Calculated properties

In2B2NSb3 (P3m1) | SCAN+rVV10 | DOS within ~0.2 eV of EF: 0.186 states/eV per atom
SnAlLa (P-6m2) | r2SCAN | DOS within ~0.2 eV of EF: 0.220 states/eV per atom
Co2NiGe2 (R3m), at 8 GPa | r2SCAN | DOS within ~0.2 eV of EF: 0.471 states/eV per atom
ordered SnS0.5SeTe0.5 (P3m1) | r2SCAN+SOC | DOS within ~0.2 eV of EF: 0.146 states/eV per atom